Compound & Space group & System & experiment & Functional & Remark & Result \\
\hline
monoclinic BiScKCsSe$_{4}$ & P2/m & - & - & DFT (LDA) & - & m$_{h}$* (harmonic average over directions) 0.657 m_0 \\
orthorhombic magnesium orthosilicate & Cmc2$_{1}$ & - & Mg2SiO4 (forsterite, Pnma): static permittivity = 6.22 (298 K) & DFT-PBEsol & - & static dielectric constant 15.6 \\
tetragonal Sn$_{2}$CdPbSb$_{4}$ & I$\bar{4}$ & - & - & DFT (LDA) & - & calculated E$_{g}$ 0.00 eV \\
BaCdOPo & P63mc & - & - & r2SCAN+D3(BJ)-ATM & doubtful: it includes the strain energy of another functional's geometry & ΔE$_{f}$ -1.63 eV/atom \\
tetragonal BiMn$_{2}$ & P4/nmm & - & - & DFT (LDA) & not the ground state & DOS within ~0.2 eV of E$_{F}$ 0.789 states/eV per atom; spin polarization near E$_{F}$ -29.25 %; largest local spin magnetic moment μ$_{spin}$ 3.723 Bohr magnetons \\
orthorhombic CdK$_{2}$Te$_{2}$ & Ibam & - & - & DFT-r2SCAN & - & volume 38.5 Å³ per atom \\
trigonal AlGa$_{2}$P$_{3}$ & P3m1 & +2% biaxial strain in the (0001) plane & - & DFT-HSE06 & - & calculated E$_{g}$ 2.17 eV \\
orthorhombic AgLi$_{3}$Pd$_{4}$Zr$_{4}$ & Imm2 & - & - & DFT-HSE06 & - & calculated E$_{g}$ 0.00 eV \\
rhombohedral Mn$_{3}$CrMo$_{2}$ & R$\bar{3}$m & +1% biaxial strain in the (0001) plane & - & DFT-HSE06 & - & calculated E$_{g}$ 0.00 eV \\
trigonal Mo$_{4}$S$_{3}$SeTe$_{4}$ & P3m1 & - & - & r2SCAN+rVV10 & - & volume 21.7 Å³ per atom \\
HfOsIrAl & F-43m & - & - & PET-OMAD-S (machine-learned potential) & - & lowest ω$_{opt}$(Γ) (< 0 if imaginary) 171.3 1/cm \\
rhombohedral CoRu$_{3}$Nb$_{2}$ & R$\bar{3}$m & - & - & DFT-r2SCAN & - & lowest ω$_{opt}$(Γ) (< 0 if imaginary) -131.9 1/cm \\
ZnIn4P4S & R3m & - & - & r2SCAN+rVV10 & - & electron effective mass 0.10 m_0 \\
rhombohedral ZnCd$_{3}$CaTe$_{5}$ & R3m & - & - & DFT-PBEsol & without LO-TO splitting & highest optical phonon frequency at Γ 224 1/cm \\
orthorhombic Al$_{4}$PtCuIr$_{2}$ & C222 & - & - & PBEsol+SOC & - & DOS within ~0.2 eV of E$_{F}$ 0.320 states/eV per atom \\
Au5AgGa & P4/mmm & - & - & HISS+SOC & doubtful & DOS within ~0.2 eV of E$_{F}$ 0.244 states/eV per atom \\
tetragonal ZnPt$_{2}$TiLa & I$\bar{4}$m2 & +1.5% biaxial strain in the (100) plane & - & SevenNet-l3i5 (machine-learned potential) & - & lowest ω$_{opt}$(Γ) (< 0 if imaginary) 49.13 1/cm \\
tetragonal strontium carbide & P4$_{2}$/mnm & - & - & DFT (LDA) & - & calculated E$_{g}$ 1.62 eV \\
trigonal Be$_{4}$Cd$_{2}$S$_{3}$Se$_{3}$ & P3m1 & - & - & PBEsol+D3(BJ) & doubtful: it includes the strain energy of another functional's geometry & ΔE$_{f}$ -0.74 eV/atom \\
cubic SnCdCs$_{2}$Cl$_{6}$ & Fm$\bar{3}$m & - & - & DFT-r2SCAN & - & calculated E$_{g}$ 2.14 eV \\
orthorhombic PdY$_{2}$Si & Amm2 & - & - & PET-OMAD-S (machine-learned potential) & - & isotropic shear modulus μ (Hill approximation) 37.95 GPa; aggregate Young's modulus Y (VRH) 98.92 GPa; Poisson's ratio from the Hill-averaged bulk and shear moduli 0.303; v$_{L}$ (polycrystal) 4.759 km s⁻¹; isotropic aggregate V$_{S}$ 2.528 km s⁻¹; elastic Debye temperature θ$_{D}$ 300.9 K \\
hexagonal Ti$_{5}$Mg & P$\bar{6}$m2 & at 5 GPa & - & DFT-PBEsol & without LO-TO splitting & highest optical phonon frequency at Γ 296 1/cm \\
HfNbInAl & P4mm & - & - & PET-OMat-S (machine-learned potential) & - & c$_{44}$ 70.71 GPa; Poisson's ratio from the Hill-averaged bulk and shear moduli 0.349; v$_{L}$ (polycrystal) 4.411 km s⁻¹; isotropic aggregate V$_{S}$ 2.122 km s⁻¹; elastic Debye temperature θ$_{D}$ 265.1 K \\
tetragonal Pt$_{2}$MoW & P4/mmm & on the lattice of WMoRh2 & - & DFT-PBEsol & - & average nearest-neighbor distance 2.721 Å; ⟨d$_{NN}$⟩ (Pt site, 12-fold coordination) 2.729 Å \\